Simulation summary

## reaction MoH2Cp2* → MoH2(Cp)* + (Cp)* on Mo(321)
r2SCAN+rVV10//rev-vdW-DF2 results
remark: the same calculation in rev-vdW-DF2 missed its lab check; an adsorbate's ring lies on the surface, and has nearly left its metal; the saddle has no imaginary mode on a rigid slab; it probably has a faster way to split
barrier height from the adsorbed reactant to the transition state: 0.00 eV

## amorphous In-Ga-Zn-O (In:Ga:Zn = 3:1:1), O atom (bonded to 2 In, 1 Ga and 1 Zn; to 1 In, 1 Ga and 1 Zn without the defect; 2.91 Å from the defect) at an O vacancy (charge 0; the missing O was bonded to 2 In and 2 Zn; nearest metals In at 1.6 Å, In at 1.8 Å, Zn at 2.3 Å, Zn at 2.5 Å and Zn at 3.2 Å)
r²SCAN results
remark: not checked against measurements; a learned potential made the glass; includes a lasting rearrangement of the glass; with the core hole its sign may differ
initial-state contribution to the O 1s binding energy shift from the average over O atoms in the defect-free film: -0.40 eV
O 1s binding energy shift without final-state effects, relative to the same atom in the absence of the defect: 0.12 eV

## the second transition state in the aqueous cleavage of the Hf-N bond of Hf(OH)3-NHHf(OH)3 (a cluster model of the oxidised surface of a nitride of Hf) by HF, 3 further explicit waters, etchant at 1 mol/L, a path on which the metal first binds the new group; at this point: Hf-N breaks
ωB97M-V/SMD//B3LYP-D4 results
Wiberg bond index of the Hf–N bond to the leaving group: 0.06
intrinsic atomic orbital partial charge on the central hafnium atom: 1.83 e
partial charge on the leaving nitrogen from intrinsic atomic orbital analysis: -0.98 e

## reaction Ir(EtCp)(cod)* → Ir(cyclo[CCH2CH2CHCHCH2CH2CH])(EtCp)* + H* on Ir(111) precovered with 3.7 CO per nm², 1.61 nm² cell, cod: 1,5-cyclooctadiene
r2SCAN+rVV10//rev-vdW-DF2 results
remark: the same calculation in rev-vdW-DF2 missed its lab check on clean surfaces' barriers; it binds differently on the clean surface
transition-state destabilization relative to the clean surface, both energies referenced to the gas (positive = less stable): -0.07 eV

## N on Si's site with added H near the interface of SiO2 on Si(001) (model 3), 0.8 Å into the amorphous SiO2 from interface 1
HISS results
remark: one site in one model; one charge is only metastable; the same calculation in HSE06 missed its lab check
(0/-1) charge transition level above the Si VBM: 1.63 eV

## ferroelectric Pca2_1 Hf0.5Zr0.5O2(111) film sandwiched between Ru(0001) electrodes under short-circuit conditions, 6 cation planes thick, ordered alloy, hcp Ru strained to fit the film, abrupt single-domain model, polarization counted from cubic fluorite, with Sc in place of all the outermost cations and 1/2 O removed for each outermost cation at its top interface, polarized away from the top interface
LDA on r2SCAN+rVV10 geometries results
remark: not checked against measurements
n-type Schottky barrier shift at the top interface with respect to the stoichiometric case: 0.33 eV

## atomic H adsorbed on Al-terminated RuAl(100) precovered with 2.5 acac per nm², 1.61 nm² cell, acac: acetylacetonate
rev-vdW-DF2 results
shortest H–Al bond length between adsorbate and surface: 1.64 Å

## clean Ge(100)-p(2×2) buckled-dimer surface after addition of 12.5 Cl atoms per nm², recoil ejection of GeCl2 from the surface, T = 0 K, supercell area 1.28 nm², outward normal recoil of the whole GeCl2 species, with its Ge atom 1.46 Å deeper than the topmost atom and 2 Ge–Ge bonds to the surface
r2SCAN molecular dynamics results
remark: not checked against measurements
estimated outward kinetic energy Ek retained by GeCl2 after ejection by a recoil of 3.313 eV: 0.07 eV
estimated outward kinetic energy Ek retained by GeCl2 after ejection by a recoil of 3.495 eV: 0.28 eV

## inward diffusion of C at the C49-TiSi2(021) surface terminated by Si, axes a < c < b, 1.2 C atoms/nm², from its most stable site on the surface to that up to 2.37 Å deep
BEEF-vdW on rescaled rev-vdW-DF2 geometries results
remark: not checked against measurements; the real surface would probably be partly covered by its own adatoms
overall activation energy (no ZPE): 1.60 eV

## zinc-blende ZnSe (space group F-43m), Sn on Se's site, neutral, 2 unpaired electrons
r²SCAN results
remark: rough, as its electronic state depends on the k-points
Sn off-site displacement Δr: 0.05 Å

## elementary step CH3NC(CH3)NCH2* + * → CH3NC(CH3)NCH* + H* on NiAl(100) with Al termination
r2SCAN+rVV10//rev-vdW-DF2 results
remark: the same calculation in rev-vdW-DF2 missed its lab check
barrier height from the adsorbed reactant to the transition state: 1.15 eV
apparent activation barrier, referenced to the gas-phase reactant: -3.42 eV

## amorphous In-Ga-Zn oxide (In:Ga:Zn = 1:4:1), Ga atom (bonded to 5 O; 3.97 Å from the defect) at an O vacancy holding two H (charge +2; as one H on metal and a hydroxyl; the missing O was bonded to 2 Ga and 1 Zn; nearest metals Ga at 1.8 Å, Ga at 1.9 Å, Zn at 2.6 Å, Ga at 2.9 Å and Ga at 3.7 Å)
HSE06 on r2SCAN geometries results
remark: such values missed their lab check; a learned potential made the glass
quadrupole interaction constant C_Q of the ⁷¹Ga nucleus: -23.2 MHz

## single interstitial Nb atom in a-TiSi, geometry-optimized from the largest cavities, site average
RPBE on r2SCAN geometries results
remark: the same calculation in r2SCAN missed its lab check; a learned potential made the glass; single hops understate the barrier to diffusion
minimum migration energy for one hop: 1.25 eV
transition-state solution energy for the easiest hop, relative to bulk niobium: 1.23 eV

## amorphous GaZnO_x (Ga/Zn = 1/1), Ga atom (bonded to 4 O at 1.82 to 1.88 Å) (the highest in coupling of 3 such), pristine structure from quench run 5
r²SCAN results
remark: such values missed their lab check; a learned potential made the glass
quadrupole interaction constant C_Q of the ⁷¹Ga nucleus: 9.4 MHz
quadrupolar asymmetry parameter ηQ: 0.76

## monoclinic Ga2O3, complex of substitutional S on the O site and the O vacancy, O sites: CN = 3 to Ga, d_avg = 1.91 Å, and CN = 3 to Ga, d_avg = 1.91 Å, M = 0 μB (q = +2), 1 μB (q = +1), metastable at q = +2
r²SCAN results
remark: one charge is never the lowest (negative U); from an extrapolated curve; such values missed their lab check
lattice relaxation energy in charge state +1, starting from the relaxed structure of charge state +2: 1.71 eV

## the reaction AlH3Cl* → AlH2Cl* + H* on Al-terminated D023-ZrAl3(110)
rev-vdW-DF2 results
TS Al···H distance (bond cleavage): 3.30 Å
rigid-slab imaginary frequency at the first-order saddle point, given as a positive number: 204 cm^-1
net atomic Bader charges summed over the adsorbate in the transition state: -1.89 e
zero-point energy contribution to the forward activation barrier: -0.05 eV

## quartz (SiO2) (space group P3221), complex of substitutional B on the Si site and an interstitial Li atom, most stable geometry for each charge state
HSE results
remark: not checked against measurements
formation energy change ΔE_form of the defect in charge state 0 for a -1.5% hydrostatic change in cell volume: -34 meV
formation energy change ΔE_form of the defect in charge state 0 for a +1.5% hydrostatic change in cell volume: 34 meV
strain-induced shift in formation energy under -2% in-plane biaxial strain on (001), charge state q = 0: -54 meV
strain-induced shift in formation energy under +2% in-plane biaxial strain on (001), charge state q = 0: 56 meV
strain-induced shift in formation energy for the lowest-energy defect orientation, uniaxial stress along [100], -1% strain, q = 0: -18 meV
strain-induced shift in formation energy for the lowest-energy defect orientation, uniaxial stress along [100], +1% strain, q = 0: 3 meV

## hydroxyl-terminated wurtzite ZnO(0001) with bridging OH at a surface density of 5.6 nm⁻², N atom (in C3H10NOSn; bonded to 2 C and Sn, and to Zn of the surface) of the adsorbed product of the step O-SnMe(NMe2)2* + H2O → O-SnMe(NMe2)(OH)* + HNMe2 (earlier: SnMe(NMe2)3 binds at O-H and loses NMe2 as HNMe2), at a coverage of 0.92/nm²
r2SCAN ΔSCF on r2SCAN+rVV10 geometries results
remark: its lab check passed, but had no case like this; the slab has an unscreened polarization field; the slab's own field lowers the top's lines by roughly 0.2 eV against the substrate's; the product may have lower forms
EB(N 1s) (adsorbate-free surface E_vac = 0, calibrated to one experimental line): 401.77 eV

## interstitial hydrogen close to the interface between Al2SiO5 and GaN(0001), GaN(000-1) N-face/amorphous Al2SiO5, interface 2, 2.8 Å into the Al2SiO5, bonds to 1 O (q = +1), to 1 Al (q = -1), EF at EV of GaN, chemical potential from H2 molecules
HSE results
remark: one site in one model; not checked against measurements
formation energy of the 0 charge state: 2.36 eV

## In3AlAs4 (space group P-43m), substitutional Au on the Al site, alloy with an ordered atomic arrangement
HSE results
remark: a lower state may be missing; unreliable, as a larger cell changes the relaxation energy greatly
structural relaxation energy after a defect of charge 0 captures an electron: 0.15 eV
mean phonon energy ħω for electron capture at q = 0: 18 meV

## clean monoclinic HfO2(001) surface, O atom (in C6H15O3Si; bonded to C and Si, and to Hf of the surface; O-C 1.45 Å, O-Si 1.63 Å, O-surface Hf 2.68 Å) of reacted Si(OEt)4 (split into C6H15O3Si (on Hf and O) and C2H5O (on Hf)), at a coverage of 0.95/nm²
HSE06 ΔSCF on r2SCAN+rVV10 geometries results
remark: its lab check passed, but had no case like this; the surface is metastable, as it has a lower form; other products may be lower
EB(O 1s) (adsorbate-free surface E_vac = 0, calibrated to one experimental line): 538.76 eV
O 1s binding energy shift relative to the substrate peak: 2.71 eV

## zircon (ZrSiO4), complex of substitutional N on the O site and substitutional N on the O site, charge -1, spin 1/2, about C1 symmetry, nucleus: Zr with 7 O at 2.12 to 2.35 Å and 1 N at 2.19 Å, 4.77 Å from the atom with the most spin
HSE results
remark: this charge is never the stable one
⁹¹Zr quadrupole coupling constant CQ: 19.9 MHz
electric field gradient asymmetry parameter: 0.88
spin density integrated over the atom's Voronoi cell: 0.010 electrons
atomic s spin population ρs (PAW sphere): 0.002 electrons
l = 1 component of the spin population in the atom's PAW sphere: 0.001 electrons
Nd↑ − Nd↓ in the atom's PAW sphere: 0.006 electrons

## F at an interstitial site in amorphous In-Ga-Zn oxide (In:Ga:Zn = 3:2:1 at. ratio), site where it relaxes to a fluoride ion in charge state -1, F coordinated to two In atoms at 2.16 and 2.26 Å, EF at the CBM, relative to ½F2
HSE06 (relaxed in HSE06) results
remark: a learned potential made the glass; not checked against measurements; one site in one model
energy required to form the defect in charge state -1: -3.19 eV

## MgO (space group Fm-3m), O vacancy, spin magnetic moments of 0 and 1 μB in charge states +2 and +1, respectively
HSE results
remark: such values missed their lab check
emission FWHM at 0 K for electron capture in charge state +2: 0.69 eV
emission linewidth at 0 K for hole capture by the +1 charge state: 0.67 eV

## monoclinic ZrO2 (space group P21/c), Ni on Zr's site, charge 0, spin 1, about C1 symmetry
DD-PBE0 on HSE06 geometries results
remark: a lower, rearranged state exists
total nickel spin population: 0.98 electrons
total oxygen spin population: 1.04 electrons
total zirconium spin population: -0.01 electrons

## Rh(acac)(CO)2* → Rh(CH3C(O)CHC(CH2)O)(CO)2* + H* on Rh(211) with a CH3 precoverage of 5.6 per nm², 1.78 nm² cell, acac: acetylacetonate
rev-vdW-DF2 results
remark: this method missed its lab check on clean surfaces' barriers
barrier height from the adsorbed reactant to the transition state: 0.52 eV
apparent activation barrier, referenced to the gas-phase reactant: -1.82 eV

## free-standing (001) slab of polar orthorhombic (Pca21) ZrO2 with 6 cation layers, polarization along c, 1×2 surface cell, positive and negative polar surfaces bearing 2 OH⁻ and 2 H⁺ respectively, Lu-doped (2 on Zr sites, with 1 O vacancy, per 53 Å² cell), dopants in the surface cation layer on the positive side
r2SCAN+rVV10 results
remark: not checked against measurements
mean CN_eff(Lu): 5.7
mean lutetium bond length ⟨d⟩: 2.203 Å
mean Bader charge qB of lutetium: 2.13 e
shortest interatomic distance d(Lu–Lu): 3.64 Å
shortest Lu–vacancy distance d(Lu–V_O): 2.36 Å
mean change of the bond vectors well away from the dopants: 0.02 Å

## amorphous HfO2 on amorphous SiO2, O atom (bonded to 1 Si at 1.61 Å and 1 Hf at 2.02 Å with an angle of 149°; 3.3 Å from the defect's centre; 0.2 Å into the amorphous SiO2 from the interface) at interstitial O (charge 0; 0.3 Å into the amorphous HfO2 from the interface) in a stack
PBEsol ΔSCF on HSE06 geometries results
remark: atoms' shifts narrowly missed their lab check; one small model of the interface; a lower structure may be missing; includes this model's interface dipole
O 1s core-level shift with respect to the mean binding energy in the interior of a-HfO2 without the defect: 0.25 eV
initial-state term of the O 1s XPS chemical shift, measured from the mean peak position within the amorphous HfO2 layer of the model without the defect: -0.50 eV
final-state relaxation component of the oxygen 1s photoemission shift from the average line inside the amorphous HfO2 before the defect is introduced: 0.75 eV

## aqueous half-reaction [Cu(C6H5O3)(H2O)4]⁺ + e⁻ → [Cu(C6H5O3)(H2O)2] + 2 H2O, ligand, in any protonation state: maltolate
ωB97M-V/SMD//B3LYP-D4 with 12 explicit outer waters results
remark: the method's mean absolute error on like measurements is 0.19 V
standard electrode potential vs SHE: -0.11 V

## N vacancy close to the Si3N4/Al0.25Ga0.75N interface for the two polar orientations of Al0.25Ga0.75N, in the Al0.25Ga0.75N layer, 3.9 Å from its metal-polar (0001) boundary with Si3N4 (interface 1)
TASK results
remark: one site in one model; the same calculation in HSE06 missed its lab check
defect transition level (+3/+1) above EV of Al0.25Ga0.75N: 0.11 eV
defect transition level (+1/0) above EV of Al0.25Ga0.75N: 2.58 eV
defect transition level (0/-1) above EV of Al0.25Ga0.75N: 2.87 eV

## CH3 adsorbed on Ni-terminated δ-Ni2Si(100) (axes b < a < c) precovered with 2.9 CH2CHCH2 per nm², 1.05 nm² cell
optB88-vdW//rev-vdW-DF2 results
remark: the same calculation in rev-vdW-DF2 missed its lab check on clean surfaces
Ead (negative = bound): -1.97 eV
ΔΔE_ads vs. clean surface (positive = weaker binding): 0.14 eV

## bare hexagonal La2O3(0001), ordered monolayer of the thiol C6H6S (R-SH → RS* + H*, R = phenyl, H* on a surface anion)
r2SCAN+rVV10 on rev-vdW-DF2 geometries results
remark: this kind of calculation missed its lab check; at one density or more, includes a rearrangement of the surface
grafting density giving the lowest per-molecule energy (of 2.99, 3.74 and 4.99): 3.74 molecules/nm²